Calculated properties

We ran r²SCAN+rVV10 on N₅NiZr₄ [No. 87] and found that its calculated electronic band gap is 0.00 eV.
In the lab, BeSe (F-43m) shows a band gap of 4.2 eV. When NiAs-type beryllium selenide is calculated with GW (G0W0 from r²SCAN), the calculated electronic band gap is 1.06 eV.
In the lab, CuInS2 (I-42d) shows a band gap of 1.5 eV (chalcopyrite, 298 K). We ran r2SCAN on chalcopyrite copper indium sulfide [No. 122] and found that its calculated electronic band gap is 0.40 eV.
When AsMnNa [No. 129] (at a pressure of 4.5 GPa) is calculated with r2SCAN (remark: doubtful: it relaxed to a cell whose proportions differ from the given one's by over 8%), the calculated electronic band gap is 0.00 eV.
We ran rev-vdW-DF2 on Mo₂S₈SnTi [No. 10] (at a pressure of 4 GPa) and found that its calculated electronic band gap is 0.00 eV.
In experiments on unstrained Ti0.625Mo0.375 (alloy, bcc, Im-3m), the band gap is 0 eV (a metal, no gap). When Mo₃Ti₅ [No. 123] (uniaxial [001] strain of -2.25%, laterally clamped) is calculated with r2SCAN, the calculated electronic band gap is 0.00 eV.
When Cr₄NbTa₁₁ [No. 221] is calculated with r2SCAN, the calculated electronic band gap is 0.00 eV.
When AgCa₂CuLa₂Pd₂ [No. 8] (at a pressure of 0.5 GPa) is calculated with rev-vdW-DF2, the calculated electronic band gap is 0.00 eV.